Relaxed structures from a DFT study of these cases:
- Zr in place of one Si atom in the top plane of the Mo/Si-terminated tetragonal MoSi2(110) surface
- Zr in place of one Si atom 2.3 Å below the Mo/Si-terminated tetragonal MoSi2(110) surface
- Zr in place of one Si atom 4.5 Å below the Mo/Si-terminated tetragonal MoSi2(110) surface

They can include metastable forms, forms that only their symmetry keeps from distorting, and reference structures, such as a clean host or a free molecule. Many lattices were held, and may come from another functional. Learned potentials proposed many of the starting structures, and made any amorphous part.

A slab (18 Mo, 35 Si and 1 Zr atoms), relaxed in rev-vdW-DF2 with the first 18 atoms held:
54
Lattice="7.8727 0 0 -3.9298 6.8142 0 0 0 24.9" pbc="T T F"
Si -0.647 1.121 5.5
Mo 1.969 1.136 5.5
Si 4.585 1.15 5.5
Mo -1.965 3.407 5.5
Si 0.651 3.421 5.5
Si 3.292 3.393 5.5
Si -3.283 5.693 5.5
Si -0.642 5.664 5.5
Mo 1.974 5.678 5.5
Mo 0 0 7.773
Si 2.616 0.014 7.773
Si -1.318 2.286 7.773
Si 1.322 2.257 7.773
Mo 3.938 2.271 7.773
Si -2.612 4.529 7.773
Mo 0.004 4.543 7.773
Si 2.62 4.557 7.773
Si 1.327 6.8 7.773
Mo 1.97 1.136 10.031
Mo -1.965 3.408 10.034
Mo 1.973 5.678 10.031
Si -0.649 1.125 10.057
Si 4.588 1.147 10.051
Si 0.652 3.418 10.051
Si 3.289 3.398 10.051
Si -3.28 5.687 10.053
Si -0.645 5.669 10.051
Si 2.617 0.002 12.321
Si -1.321 2.291 12.337
Si 1.315 2.264 12.316
Mo 3.938 2.273 12.298
Si -2.616 4.537 12.345
Mo 0.004 4.544 12.298
Si 2.631 4.55 12.321
Mo -3.928 6.811 12.298
Si 1.325 6.81 12.316
Mo 1.96 1.131 14.529
Mo 1.982 5.684 14.529
Si -0.654 1.135 14.578
Si 4.579 1.144 14.594
Mo -1.962 3.402 14.589
Si 0.659 3.424 14.594
Si 3.298 3.403 14.627
Si -0.654 5.664 14.627
Si -3.264 5.66 14.703
Mo -0.04 0.07 16.746
Si 5.252 0.002 16.813
Mo 3.886 2.235 16.764
Si 1.311 2.269 16.814
Mo 0.063 4.57 16.764
Si 2.586 0.033 16.86
Si -1.34 2.323 16.935
Si 2.62 4.593 16.861
Zr -2.635 4.57 17.573

A slab (18 Mo, 35 Si and 1 Zr atoms), relaxed in rev-vdW-DF2 with the first 18 atoms held:
54
Lattice="7.8727 0 0 -3.9298 6.8142 0 0 0 24.9" pbc="T T F"
Si -0.647 1.121 5.5
Mo 1.969 1.136 5.5
Si 4.585 1.15 5.5
Mo -1.965 3.407 5.5
Si 0.651 3.421 5.5
Si 3.292 3.393 5.5
Si -3.283 5.693 5.5
Si -0.642 5.664 5.5
Mo 1.974 5.678 5.5
Mo 0 0 7.773
Si 2.616 0.014 7.773
Si -1.318 2.286 7.773
Si 1.322 2.257 7.773
Mo 3.938 2.271 7.773
Si -2.612 4.529 7.773
Mo 0.004 4.543 7.773
Si 2.62 4.557 7.773
Si 1.327 6.8 7.773
Mo 1.97 1.135 10.025
Si 7.221 1.125 10.045
Mo -1.961 3.409 10.025
Si 3.291 3.399 10.045
Mo 1.97 5.676 10.025
Si 4.588 1.141 10.057
Si 0.648 3.427 10.063
Si -3.276 5.686 10.057
Si -0.648 5.674 10.064
Si 1.312 2.276 12.28
Mo 3.955 2.279 12.272
Si 6.561 2.27 12.32
Si -2.584 4.536 12.346
Mo 0.004 4.544 12.311
Si 2.631 4.544 12.32
Si 1.306 6.78 12.346
Mo 3.928 6.804 12.272
Si -1.295 6.796 12.388
Mo 1.912 1.235 14.446
Si 4.621 1.15 14.54
Si 4.571 5.661 14.54
Si -0.63 1.1 14.599
Mo 5.901 3.323 14.602
Si 3.302 3.368 14.599
Si 0.619 3.477 14.625
Mo 2.05 5.642 14.602
Zr -0.777 5.898 15.443
Si 1.396 2.13 16.74
Mo 3.945 2.102 16.778
Mo -3.787 6.724 16.778
Si 6.55 2.072 16.872
Si 2.807 4.454 16.872
Si 5.386 4.298 17.021
Si 1.464 6.577 17.021
Mo 0.205 4.194 17.052
Si 2.378 0.426 18.011

A slab (18 Mo, 35 Si and 1 Zr atoms), relaxed in rev-vdW-DF2 with the first 18 atoms held:
54
Lattice="7.8727 0 0 -3.9298 6.8142 0 0 0 24.9" pbc="T T F"
Si -0.647 1.121 5.5
Mo 1.969 1.136 5.5
Si 4.585 1.15 5.5
Mo -1.965 3.407 5.5
Si 0.651 3.421 5.5
Si 3.292 3.393 5.5
Si -3.283 5.693 5.5
Si -0.642 5.664 5.5
Mo 1.974 5.678 5.5
Mo 0 0 7.773
Si 2.616 0.014 7.773
Si -1.318 2.286 7.773
Si 1.322 2.257 7.773
Mo 3.938 2.271 7.773
Si -2.612 4.529 7.773
Mo 0.004 4.543 7.773
Si 2.62 4.557 7.773
Si 1.327 6.8 7.773
Mo 1.971 1.135 10.029
Si 7.222 1.124 10.044
Mo -1.961 3.408 10.027
Si 3.292 3.398 10.043
Mo 1.972 5.676 10.026
Si 4.587 1.141 10.056
Si 0.649 3.427 10.061
Si -3.276 5.687 10.057
Si -0.646 5.672 10.063
Si -1.306 2.272 12.315
Si 1.311 2.279 12.279
Mo 3.956 2.28 12.278
Si -2.58 4.537 12.347
Mo 0.008 4.543 12.313
Si 2.629 4.543 12.316
Si 1.308 6.777 12.343
Mo 3.929 6.804 12.276
Si -1.298 6.798 12.383
Mo 1.912 1.237 14.45
Si 4.645 1.153 14.517
Si 4.556 5.653 14.543
Si -0.623 1.098 14.601
Mo 5.91 3.331 14.601
Si 3.296 3.363 14.599
Mo 2.043 5.641 14.606
Si 0.624 3.463 14.651
Zr -0.774 5.906 15.396
Mo 3.999 2.106 16.722
Si 1.464 2.051 16.837
Mo -3.772 6.674 16.785
Si 6.626 2.054 16.875
Si 2.724 4.406 16.882
Si 5.282 4.242 16.958
Si 1.474 6.639 16.988
Mo 0.159 4.248 17.11
Si -1.623 6.046 18.166

A slab (18 Mo, 35 Si and 1 Zr atoms), relaxed in rev-vdW-DF2 with the first 18 atoms held:
54
Lattice="7.8727 0 0 -3.9298 6.8142 0 0 0 24.9" pbc="T T F"
Si -0.647 1.121 5.5
Mo 1.969 1.136 5.5
Si 4.585 1.15 5.5
Mo -1.965 3.407 5.5
Si 0.651 3.421 5.5
Si 3.292 3.393 5.5
Si -3.283 5.693 5.5
Si -0.642 5.664 5.5
Mo 1.974 5.678 5.5
Mo 0 0 7.773
Si 2.616 0.014 7.773
Si -1.318 2.286 7.773
Si 1.322 2.257 7.773
Mo 3.938 2.271 7.773
Si -2.612 4.529 7.773
Mo 0.004 4.543 7.773
Si 2.62 4.557 7.773
Si 1.327 6.8 7.773
Mo 1.954 1.134 10.032
Si 4.565 1.185 10.003
Mo -1.956 3.419 10.032
Si 0.651 3.397 10.044
Mo 1.992 5.646 10.001
Si -3.262 5.681 10.044
Si 7.204 1.108 10.077
Si 3.283 3.408 10.054
Si -0.619 5.677 10.077
Si 2.532 0.008 12.339
Si -1.271 2.356 12.339
Mo 3.883 2.368 12.327
Mo -0.017 4.476 12.34
Mo -3.86 6.799 12.34
Zr 5.221 0.05 12.426
Si 1.328 2.273 12.36
Si 2.633 4.534 12.355
Si 5.244 4.532 12.36
Mo 1.968 1.114 14.623
Mo -1.946 3.397 14.623
Si 7.227 1.086 14.652
Si 0.657 3.38 14.683
Si 3.299 3.381 14.682
Si -0.613 5.646 14.652
Mo 2.014 5.608 14.713
Si -3.25 5.667 14.683
Si 4.57 1.175 14.801
Mo 0.008 4.521 16.826
Mo -3.913 6.799 16.826
Si 2.613 0.009 16.926
Si 1.334 2.222 16.943
Si -1.312 2.285 16.926
Mo 3.941 2.266 16.862
Si -2.588 4.5 16.943
Si 2.62 4.556 16.975
Si 1.351 6.758 17.003
